According to r2SCAN, Mg-doped 4H-SiC (P6₃mc, 1.56% of Si sites substituted, 7.6×10²⁰ cm⁻³) (periodic array of neutral dopants, site beside 4 C (quasi-cubic), at the undoped r2SCAN lattice, site symmetry 3m) (remark: not checked against measurements; another form is close in energy, and other methods may prefer it) has an average distance from Mg to its nearest neighbors of 2.102 Å, a shortest Mg nearest-neighbor distance of 2.099 Å, a longest bond length around Mg of 2.109 Å, a distance of Mg from the ideal lattice position of 0.03 Å, a magnetic moment per impurity atom of 2 μ_B and a mean undoped-host bond length at the substitution site of 1.885 Å.
At the HSE06 level, the S_O–N_O center in zinc monoxide (charge +2, spin 1/2, about C1 symmetry, nucleus: Zn with 3 O at 1.91 to 1.95 Å and 1 S at 2.38 Å, 3.3 Å from the atom with the most spin) (remark: the isotropic part lacks core polarization) shows a ⁶⁷Zn Fermi contact parameter a of -5.58 MHz and a ⁶⁷Zn dipolar hyperfine coupling T (A∥ = a_iso + 2T) of 2.61 MHz.
According to r2SCAN+rVV10, the band of the antisymmetric deformation of CH3 bonded to N (mixed with the umbrella of CH3 bonded to N; the higher in wavenumber of 2 such; 2 modes per cell) at the reacting site after the step SiMe3* → SiMe2* + Me* (earlier: SiMe3(NMe2) dissociates at its bond to NMe2) on bare ruthenium (0001) substrate (1.0 nm² cell) (remark: such values missed their lab check in r2SCAN+rVV10; the product may have lower forms) has a ν̃_harm of the band's lowest-wavenumber component of 1470 cm^-1 and an upper end of the band's harmonic frequency range of 1490 cm^-1.
According to PBE0-D3(BJ)/SMD//B3LYP-D4, the aqueous cleavage of the Ga-O bond of Ga(OH)2(H2O)-OIn(OH)2(H2O) (a cluster model of an oxide of In, Ga, Zn or Sn, such as IGZO or ITO) by F⁻ (3 further explicit waters, etchant at 1 mol/L, a path on which the metal first binds the new group) (remark: this method missed its lab check; the metal has fewer neighbors than in many solids, so may react far more easily than its film; the metal may hold too few waters; ωB97M-V's barriers on metals are below measured ones; forms with a further bridge, which can be much lower, were left out) has a free energy of activation ΔG_act (25 °C, max. rise from reactants or any prior minimum) of 29.4 kJ mol⁻¹ and a per-bond log10 TST rate (rate in s⁻¹) for 1 M etchant at T = 25 °C of 7.6.
At the PBEsol level, F-doped Σ11 (113)[1-10] symmetric tilt grain boundary in fcc Au (one solute atom per 0.71 nm²) (remark: the same calculation in r2SCAN missed its lab check) shows a segregation energy at the most stable site, relative to a substitutional site in bulk Au (negative = favorable segregation) of -0.16 eV.
According to r2SCAN+rVV10, Cl on Te's site in zinc-blende CdTe in F-43m has a QTAIM charge of the Cl atom with the defect in the +1 charge state of -0.68 e.
According to LAK ΔSCF on r2SCAN geometries, an In atom (neighbours O at 2.02, 2.13, 2.14, 2.16, 2.19 and 2.50 Å; nearest metal Ga at 3.13 Å) in amorphous In-Ga oxide (In:Ga = 1:2) (defect-free, quenched sample 7) (remark: not checked against measurements; a learned potential made the glass) has an EB(In 3d) − ⟨EB(In 3d, defect-free film)⟩ of -0.41 eV.
At the r2SCAN molecular dynamics level, the recoil ejection of InCl from the surface of reconstructed amorphous InGaZnO4 with OH, plus 0.9 HCl per nm² (kick along the outward normal to the group InCl as a whole, which has 5 In-O bonds to the surface and whose In lies 1.94 Å below the highest atom, 1.16 nm² cell at 0 K, one trajectory after a recoil of 10.08 eV, the departing fragment being the kicked atoms with any ligands that hung on them, less any that have broken away) (remark: may be off, as the trajectory didn't conserve energy well; a learned potential made the glass) shows a peak restoring force F_max on the ejecting fragment of 3.61 eV/Å and a rise of the departing fragment at the greatest force of 0.67 Å.